Simulation summary

DFT (r2SCAN) predicts that Ta5Ge3 (I4/mcm) has a mean linear thermal expansion (100 K) of 5.4 ppm/K, a mean linear thermal expansion (200 K) of 7.1 ppm/K, a mean linear thermal expansion (300 K) of 7.6 ppm/K, a mean linear thermal expansion (400 K) of 7.8 ppm/K, a mean linear thermal expansion (500 K) of 7.9 ppm/K and a mean linear thermal expansion (700 K) of 8.0 ppm/K.

DFT (r2SCAN) predicts that hexagonal GaP has a mean linear thermal expansion (1000 K) of 6.4 ppm/K and a mean linear thermal expansion (1300 K) of 6.4 ppm/K.